DFT results

formula  space group  system  method  remark  work function [eV]
Au8ZnAl2  P-1  (001) surface, 13.2 Å film  DFT-PBEsol  -  4.9
Ti2MoFe  P4/mmm  (110) surface, 8.5 Å film  HISS  -  4.5
ZrAgAl  -  (001) film, about 11 Å thick (on the ordered crystal's own axes)  DFT-HSE06  -  3.8
YHf₄Ru₅  P4/mmm, #123  (110) surface plane, film 9.1 angstroms in thickness  DFT-PBEsol  -  4.3
Ta₃Cr  -  (110) thin film, thickness t ≈ 9 Å  vdW-DF-cx  -  4.3
HfTiCu  I4mm  (110) surface, 4.3 Å film  AM05  -  3.3
TiMo  Pmmn, #59  (010) surface plane, film 8.9 angstroms in thickness  DFT (LDA)  -  4.6
Fe₂Ge  P-62m, #189  (10-10) surface plane, film 5.7 angstroms in thickness  DFT-r2SCAN  -  4.6
CaY₂Cu  P4/mmm, #123  (110) surface plane, film 12.4 angstroms in thickness  DFT-r2SCAN  -  3.0
UMoC2  Pnma  (001) surface, 11.0 Å film  r2SCAN+SOC  -  4.8
Sc₂FeC₂  C2/m, #12  (001) surface plane, film 10.8 angstroms in thickness  DFT-r2SCAN  -  3.0
AuSn  Pnma  (100) surface, 8.7 Å film  DFT-PBEsol  doubtful  4.3